Computed values

compound  symmetry  case  theory  remark  result
β-trisilicon tetranitride  -  Mg-on-Si substitution paired with antisite Si on the N sublattice, N site in a shell of 3 Si, mean radius 1.73 Å, charge states 0 and -1 with net moments of 1 μB and 0 μB respectively, the 0 state being metastable  HSE06 hybrid DFT  it has rearranged away from the named sites; such values missed their lab check  relaxation energy (charge 0, from the geometry of charge -1) 1.05 eV; Huang Rhys factor (charge 0, from the geometry of charge -1) 30; effective phonon energy (charge 0, along the 0/-1 configuration coordinate) 30 meV; relaxation energy (charge -1, from the geometry of charge 0) 1.02 eV; Huang Rhys factor (charge -1, from the geometry of charge 0) 27; effective phonon energy (charge -1, along the 0/-1 configuration coordinate) 32 meV
diamond cubic Si  Fd-3m  Ge on Si's site next to S on Si's site, net spin 1 μB at charge +1 and 0 μB at charge 0  HISS  such values missed their lab check  relaxation energy (charge +1, from the geometry of charge 0) 0.03 eV; Huang Rhys factor (charge +1, from the geometry of charge 0) 0.85; effective phonon energy (charge +1, along the +1/0 configuration coordinate) 30 meV; relaxation energy (charge 0, from the geometry of charge +1) 0.02 eV; Huang Rhys factor (charge 0, from the geometry of charge +1) 0.79; effective phonon energy (charge 0, along the +1/0 configuration coordinate) 29 meV
cubic Y2O3  Ia-3  Si on Y's site, on the Y site with 6 O neighbours at a mean 2.28 Å, net spin 0 μB at charge -1 and 1 μB at charge -2, in a metastable form at charge -2  HISS  it has rearranged away from the named sites; such values missed their lab check  relaxation energy (charge -1, from the geometry of charge -2) 1.36 eV; Huang Rhys factor (charge -1, from the geometry of charge -2) 36; effective phonon energy (charge -1, along the -1/-2 configuration coordinate) 33 meV; effective phonon energy (charge -2, along the -1/-2 configuration coordinate) 33 meV
corundum (aluminum(III) oxide)  -  Ni-on-Al substitution, total magnetic moment 2 μB for q = -1 and 1 μB for q = -2  r2SCAN meta-GGA  such values missed their lab check  relaxation energy (charge -1, from the geometry of charge -2) 1.56 eV; Huang Rhys factor (charge -1, from the geometry of charge -2) 32; effective phonon energy (charge -1, along the -1/-2 configuration coordinate) 42 meV; effective phonon energy (charge -2, along the -1/-2 configuration coordinate) 34 meV; emission width at 0 K (hole capture at charge -2) 0.68 eV
indium gallium zinc oxide  P2/m  native O interstitial paired with a native O interstitial, ordered cations, spin moment of 0 μB in the +2 charge state and 1 μB in the +1 charge state, with the +2 state in a metastable geometry  DD-r²SCAN  a lower electronic state was found; one charge is never the lowest (negative U); the pair isn't bound at some charges; from an extrapolated curve; such values missed their lab check  relaxation energy (charge +1, from the geometry of charge +2) 4.14 eV
zinc-blende SiGe  F-43m  Ir on Si's site, an ordered alloy, net spin 1 μB at charge 0 and 0 μB at charge -1  HSE06 hybrid DFT  the same atoms are lower as another defect; the spin is unsure; such values missed their lab check  relaxation energy (charge 0, from the geometry of charge -1) 0.20 eV; Huang Rhys factor (charge 0, from the geometry of charge -1) 15; effective phonon energy (charge 0, along the 0/-1 configuration coordinate) 13 meV; relaxation energy (charge -1, from the geometry of charge 0) 0.18 eV; Huang Rhys factor (charge -1, from the geometry of charge 0) 15; effective phonon energy (charge -1, along the 0/-1 configuration coordinate) 12 meV
cubic gallium monophosphide  -  Zr-on-Ga substitution, total magnetic moment 1 μB for q = 0 and 2 μB for q = -1  r2SCAN meta-GGA  such values missed their lab check  relaxation energy (charge 0, from the geometry of charge -1) 0.07 eV; Huang Rhys factor (charge 0, from the geometry of charge -1) 2.7; effective phonon energy (charge 0, along the 0/-1 configuration coordinate) 19 meV; relaxation energy (charge -1, from the geometry of charge 0) 0.07 eV; Huang Rhys factor (charge -1, from the geometry of charge 0) 2.7; effective phonon energy (charge -1, along the 0/-1 configuration coordinate) 19 meV
α-quartz GeO2  P3121  interstitial H, net spin 0 μB at charge +1 and 1 μB at charge 0  HSE06 hybrid DFT  one charge is never the lowest (negative U); such values missed their lab check  relaxation energy (charge +1, from the geometry of charge 0) 2.37 eV; Huang Rhys factor (charge +1, from the geometry of charge 0) 90; effective phonon energy (charge +1, along the +1/0 configuration coordinate) 24 meV; effective phonon energy (charge 0, along the +1/0 configuration coordinate) 22 meV; emission width at 0 K (hole capture at charge 0) 0.58 eV